{"formula": "Ru3MnTa2", "sg": "P4/mmm, No. 123", "xc": "AM05", "net magnetization [μB per atom]": 0.74}
{"formula": "InAu2Ca", "sg": "P63/mmc, No. 194", "case": "(10-10) surface, 8.1 Å film", "xc": "GGA-PBEsol", "surface energy [J/m²]": 1.09}
{"formula": "Mn2CuAs2O8", "sg": "P-1", "case": "(001) surface, 12.3 Å film", "xc": "r2SCAN meta-GGA", "net magnetization [μB per atom]": 0.85}
{"formula": "In4GaP3Sb2", "sg": "Imm2", "xc": "r2SCAN meta-GGA", "mean atomic volume [Å^3/atom]": 28.1}
{"formula": "Al2PtCa", "sg": "R3m, No. 160", "case": "Hf substitutional on Ca (HfCa), 1 in 8", "xc": "vdW-DF-cx", "density of states within about 0.4 eV of the Fermi energy [states/eV per atom]": 0.424}
{"formula": "Ru5PtAg4Cu4", "sg": "P-1", "xc": "SevenNet-l3i5 (machine-learned potential)", "mean atomic volume [Å^3/atom]": 14.9}
{"formula": "Cs2Cd2SPo2", "sg": "C2/m", "case": "neutral S interstitial, 28-atom cell, from the pure elements", "xc": "HSE06 hybrid DFT", "remark": "doubtful: it includes the strain energy of another functional's geometry", "energy of formation [eV]": 0.63}
{"formula": "SnRaLi2Se4", "sg": "I-42m, No. 121", "case": "(100) surface, 7.1 Å film", "xc": "GGA-PBEsol", "IP [eV]": 5.96}
{"formula": "NbZr4C5", "sg": "I4/mmm, No. 139", "case": "W substitutional on Zr (WZr) (site 2 of 2), 25% W", "xc": "DFT-LDA", "density of states within about 0.4 eV of the Fermi energy [states/eV per atom]": 0.321}
{"formula": "Ni9Pt2Fe", "sg": "P4/mmm, No. 123", "case": "Ag substitutional on Pt (AgPt), 1 in 8", "xc": "r2SCAN meta-GGA", "substitution energy E_sub [eV]": 1.20}
{"formula": "ZrTi3C2Se2", "sg": "P3m1", "case": "V substituting for Ti (site 3 of 3), 8.33% V", "xc": "r2SCAN meta-GGA", "cell length a [angstrom]": 3.321, "lattice parameter c [angstrom]": 11.83, "mean dopant-site bond length (CN = 3) [angstrom]": 2.127, "ΔV_atom/V_atom [%]": -0.478}
{"formula": "AlZnNi4", "sg": "C2/m, No. 12", "case": "(100) surface, 11.5 Å film", "xc": "HSE06 hybrid DFT", "remark": "doubtful: it includes the strain energy of another functional's geometry", "surface energy [J/m²]": 2.02}
{"formula": "CuMoTiZr", "sg": "F-43m, No. 216", "case": "neutral Ti-on-Mo antisite defect (TiMo), 32-atom cell", "xc": "HSE06 hybrid DFT", "density of states within about 0.4 eV of the Fermi energy [states/eV per atom]": 0.602}
{"formula": "Nb5Ba2O9", "sg": "P4/mmm, No. 123", "xc": "HISS", "density of states within about 0.4 eV of the Fermi energy [states/eV per atom]": 0.104}
{"formula": "Cu2AlTeSe2", "sg": "Cmc21", "xc": "GGA-PBEsol", "density of states within about 0.4 eV of the Fermi energy [states/eV per atom]": 0.504, "G_Hill [GPa]": 20.06, "VRH Young's modulus [GPa]": 54.82, "ν (Hill average)": 0.367, "polycrystalline longitudinal sound velocity [km s⁻¹]": 4.191, "shear sound speed (polycrystalline) [km s⁻¹]": 1.923}
{"formula": "Pt2NbW", "sg": "C2/m, No. 12", "xc": "GGA-PBEsol", "computed VBM–CBM gap [eV]": 0.00}